First-principles data

compound	space group	method	theoretical density [g/cm3]	average nearest-neighbour interatomic distance [Å]	length of lattice vector a [Å]	cell parameter along the c axis [Å]	mean separation ⟨d⟩ between phosphorus and its 8 closest neighbors [Å]	mean separation ⟨d⟩ between arsenic and its 8 closest neighbors [Å]
Ba8Ge2AsP	I4/mmm, No. 139	r²SCAN	4.555	3.393	7.904	15.75	3.380	3.425